compound, space group, system, lab value, functional, remark, result
WPt2Co, Cmcm, -, -, MS1, doubtful: it includes the strain energy of another functional's geometry, formation energy from the elements -0.26 eV atom⁻¹
Pt2Mo3Co3, "Pmm2, No. 25", -, -, PBEsol+DMFT, -, largest persistent d-electron local moment in the paramagnet 0.395 Bohr magnetons; maximum instantaneous local moment of a d shell 1.770 Bohr magnetons; quasiparticle mass enhancement 1.522
NiPt5As, "P4/mmm, No. 123", -, -, r2SCAN+rVV10, -, density of states within about 0.4 eV of the Fermi energy 0.826 states/eV per atom; max. atomic spin moment m_s 1.173 Bohr magnetons
Zr2PtNi3Si4, P-4m2, -, -, PBEsol, without LO-TO splitting, highest optical phonon frequency at Γ 467 cm⁻¹
SnAuBa, "P63/mmc, No. 194", -, -, PBEsol, -, ρ 8.161 g/cc; average nearest-neighbor distance 3.017 Å; a-axis lattice constant 4.694 Å; cell parameter along the c axis 9.663 Å; shortest Au nearest-neighbor distance 2.710 Å
hexagonal La2O3, "P-3m1, No. 164", -2% uniaxial strain along [11-20], unstrained La2O3 (P-3m1): static permittivity = 30 (approximate value), PBEsol, -, static ε_r 25.8
Fe3Si, "Fm-3m, No. 225", -2.4% uniaxial strain along [001], "unstrained Fe3Si (Fm-3m): band gap = 0 eV (metallic, no gap)", r2SCAN, -, computed electronic band gap 0.00 eV
MgBeGe2P4, "I-4, No. 82", -, -, PBEsol, -, formation energy from the elements -0.25 eV atom⁻¹